First-principles data

1. amorphous SiO2 with 4.1×10¹⁴ OH/cm², reaction O-H* + AlEt3 → O-AlEt2* + C2H6 (AlEt3 = triethylaluminium) at a full inhibitor layer of (dimethylamino)trimethylsilane (bound by SiMe3(NMe2) + H* → SiC3H9* + C2H7N; 2.8 per nm²), A = 1.45 nm², P = 10 Pa: transition-state theory on ωB97M-V//r²SCAN+rVV10 (remark: not checked against measurements; one patch of a glass that a learned potential made; the slab has a lower form; with estimated vibrations) log10 of net reaction events per site per second at 150 °C, disregarding competing reactions -14.1, log10 of net reaction events per site per second at 250 °C, disregarding competing reactions -12.1, log10 of net reaction events per site per second at 350 °C, disregarding competing reactions -10.7